- C6CdCs2FeN6 [Fm-3m], at a pressure of 8 GPa: DFT (PBEsol) calculated smallest valence-to-conduction band gap at the same k-point 4.861 eV
- CaRuCdH6 [Cm], on the lattice of BaRuCdH6: r2SCAN meta-GGA static relative permittivity 17.3
- GeMgO6Sc2 [P-3m1], +1.6% equibiaxial strain in (0001), other strain components zero: r2SCAN meta-GGA (remark: doubtful: differences from other cells or methods may come from unequal k-meshes, smearings or other settings; without LO-TO splitting) top zone-centre optical mode 784 cm^-1
- H4Lu2S2Sr [I4/mmm]: HSE06 hybrid DFT calculated smallest valence-to-conduction band gap at the same k-point 2.758 eV
- HfNiP [P-6m2], (0001) plane strained biaxially by -1.2%: PET-OMAD-S (machine-learned potential) strain energy 5.619 meV atom⁻¹, mean in-plane stress (negative in compression) -5.323 GPa
- Al2AsGa3Sb4 [Imm2], uniaxial strain ε = -1.5% along [010]: HSEsol calculated E_gap 0.91 eV
- Ca2F6Mg [P-31m], under uniaxial strain of +3% in the [0001] direction, other dimensions fixed: r2SCAN meta-GGA average nearest-neighbor distance ⟨d_NN⟩ 2.101 angstrom, smallest first-neighbour distance of fluorine 2.052 angstrom, longest F bond length in the first coordination shell 2.270 angstrom
- hR24-WB3 [R-3m]: TM mean density of states in a window of roughly ±0.2 eV centred on E_F 0.099 states/eV per atom
- BrCsF2 [R-3m], (0001) plane strained biaxially by -1.5%: MS0 strain energy 1.364 meV atom⁻¹, mean in-plane stress (negative in compression) -0.414 GPa
- Cd3Hg2Te5 [I-4m2]: PBEsol0+SOC calculated smallest valence-to-conduction band gap at the same k-point 1.055 eV
- Ni2PdSn [P4/mmm]: PET-OMAD-S (machine-learned potential) Hill shear modulus 71.77 GPa, VRH-averaged elastic modulus E 188.8 GPa, frequency of the highest optical mode at Γ in the computed cell 255.8 cm^-1, Hill-averaged Poisson ratio 0.316, longitudinal acoustic velocity (polycrystalline average) 5.040 km s⁻¹, S-wave velocity of the polycrystalline material 2.616 km s⁻¹
- SiTi2 [I4/mcm]: SevenNet-l3i5 (machine-learned potential) lowest zone-center optical phonon frequency (negative if imaginary) 135.1 cm^-1
- BaScZn4 [Pmmm]: PET-OMat-S (machine-learned potential) average volume per atom 22.3 Å^3/atom
- Ga2SeSi [I-42d], (100) plane strained biaxially by +1%: DFT-LDA average volume per atom 22.8 Å^3/atom
- I2Se2Zr [C2/m]: MACE-MPA-0+D3(BJ) (machine-learned potential) Hill shear modulus 12.99 GPa, VRH-averaged elastic modulus E 32.95 GPa, Hill-averaged Poisson ratio 0.268
- MgHgZn2S4 [P3m1]: GLLB-SC hole eff. mass (directional harmonic avg.) 0.550 m0